tetragonal TiZrNbHfO8 (space group I-4), +1.2% equibiaxial strain in (001) by PBE → length of lattice vector a 5.100 Å, c 10.43 Å, crystallographic density Dx 6.594 g/cm³, ⟨dNN⟩ 1.966 Å, shortest O–X distance (X in the first shell) 1.922 Å, largest O–ligand distance in the first coordination shell 2.284 Å